DFT results

Q: What does DFT (PBEsol) give for tetragonal Cs2UI5Br (space group I4mm, tetragonal)?
A: The magnetic moment is 0.2 μB/atom.

Task: estimate the WC result for a thin film exposing the (100) face of Co2Pd2Ni5 (~10 Å thick, indexed on the ordered crystal's axes, outermost Co replaced by Mn).
Answer: magnetic moment 1.1 μB/atom

Task: estimate the mBEEF result for trigonal MgInVCl6 (space group P312, trigonal).
Answer: magnetic moment 0.2 μB/atom

Q: What does HSE06 hybrid DFT give for the (001) surface plane of cubic Cr4AlTe8 (space group F-43m, cubic) (11.1 Å thick)?
A: The magnetic moment is 0.9 μB/atom.

Q: What does DFT (PBEsol) give for a thin film exposing the (110) face of ordered Ba0.75Ca0.25 (about 14 Å thick, with europium in place of the outermost barium)?
A: The magnetic moment is 2.8 μB/atom.

Q: What does DFT (PBEsol) give for the (110) surface of Pt4Ni5 (space group C2/m) (13.3 Å film)?
A: The magnetic moment is 0.6 μB/atom.

Q: What does HSE06 hybrid DFT give for the (010) surface plane of orthorhombic BaMnF4 (space group Cmc2_1, orthorhombic) (7.5 Å thick) (remark: not the ground state)?
A: The magnetic moment is 0.8 μB/atom.

Task: estimate the LDA+U+SOC result for trigonal GdYPd6In (space group P3m1, trigonal).
Answer: magnetic moment 0.8 μB/atom

Q: What does HSE03 give for the (11-20) surface plane of rhombohedral Pt3Ni (space group R-3m, rhombohedral) (8.2 Å thick)?
A: The magnetic moment is 0.6 μB/atom.

Task: estimate the DFT (PBEsol) result for cubic MnSnNi6 (space group Fm-3m, cubic).
Answer: magnetic moment 0.6 μB/atom

Task: estimate the LDA+U result for orthorhombic CuSiO3 (space group Pmma, orthorhombic) (remark: not the ground state).
Answer: magnetic moment 0.2 μB/atom

Task: estimate the DFT (PBEsol) result for monoclinic CoPtCu3 (space group Cm, monoclinic).
Answer: magnetic moment 0.3 μB/atom

Q: What does MS-B86bl give for a thin film exposing the (100) face of Na3CrO4 (~10 Å thick, indexed on the ordered crystal's axes, outermost O replaced by S)?
A: The magnetic moment is 0.1 μB/atom.

Q: What does DFT (PBEsol) give for the (101) surface of GdZnSn2 (space group P4/nmm) (11.9 Å film)?
A: The magnetic moment is 1.8 μB/atom.

Q: What does DFT (PBEsol) give for the (001) surface plane of rocksalt GdBi (15.7 Å thick)?
A: The magnetic moment is 3.5 μB/atom.

Q: What does DFT (PBEsol) give for monoclinic Mg2CoCu3O6 (space group Pm, monoclinic)?
A: The magnetic moment is 0.1 μB/atom.

Task: estimate the HSE06 hybrid DFT result for CoNi2Zn (space group R-3m).
Answer: magnetic moment 0.8 μB/atom

Task: estimate the HSE06 hybrid DFT result for the (100) surface of K2RuCl4Br2 (space group I4/mmm) (10.4 Å film).
Answer: magnetic moment 0.2 μB/atom

Q: What does DFT (PBEsol) give for orthorhombic Hf4Ir4Co2Ni2AlGa3 (space group Fmm2, orthorhombic)?
A: The magnetic moment is 0.1 μB/atom.

Task: estimate the optPBE-vdW result for orthorhombic Mg2FeGa3 (space group Cmcm, orthorhombic).
Answer: magnetic moment 0.2 μB/atom

Q: What does HSE06 hybrid DFT give for the (010) surface of Mn5FeCo6 (space group Cmmm) (6.0 Å film)?
A: The magnetic moment is 2.8 μB/atom.

Q: What does r2SCAN meta-GGA give for the (11-20) surface plane of trigonal BaOsFeO6 (space group P312, trigonal) (10.2 Å thick)?
A: The magnetic moment is 0.6 μB/atom.

Q: What does DFT-LDA give for the (100) surface plane of monoclinic MnFe2Ni3 (space group C2/m, monoclinic) (14.9 Å thick)?
A: The magnetic moment is 1.7 μB/atom.

Task: estimate the r2SCAN meta-GGA result for hexagonal FePtNi6 (space group P-6m2, hexagonal).
Answer: magnetic moment 1.0 μB/atom

Q: What does DFT (PBEsol) give for tetragonal NiAu (space group P4/nmm, tetragonal) (remark: doubtful: the k-mesh, or the interpolation on it, may be too coarse)?
A: The magnetic moment is 0.2 μB/atom.

Q: What does vdW-DF2 give for a thin film exposing the (110) face of MnFe3PtPd (with a thickness of about 8 Å, orientation given in the ordered crystal's own axes) (remark: doubtful)?
A: The magnetic moment is 1.4 μB/atom.

Task: estimate the HSE06 hybrid DFT result for the (100) surface plane of tetragonal EuGa4 (space group I4/mmm, tetragonal) (4.3 Å thick).
Answer: magnetic moment 1.5 μB/atom

Q: What does HSE06 hybrid DFT give for tetragonal MnReIr8 (space group P4/m, tetragonal)?
A: The magnetic moment is 0.4 μB/atom.

Task: estimate the r2SCAN meta-GGA result for a thin film exposing the (110) face of Fe4IrAl5 (about 8 Å thick, with indium in place of the outermost aluminum).
Answer: magnetic moment 1.0 μB/atom

Task: estimate the HSE06 hybrid DFT result for the (11-20) surface plane of trigonal Co2NiCu3 (space group P3m1, trigonal) (6.2 Å thick).
Answer: magnetic moment 0.8 μB/atom

Task: estimate the r2SCAN meta-GGA result for tetragonal CaFeSn3 (space group I4mm, tetragonal).
Answer: magnetic moment 0.3 μB/atom

Q: What does r2SCAN meta-GGA give for the (110) surface plane of tetragonal Fe3Co2Pd (space group P4/mmm, tetragonal) (7.7 Å thick)?
A: The magnetic moment is 2.2 μB/atom.